HSE06 gives LaAg3Ga (Cm) a volume of 21.7 Å3/atom. LDA gives CsRbK<sub>4</sub>Te<sub>2</sub>H<sub>2</sub> (I4/mmm) a volume of 30.3 Å3/atom.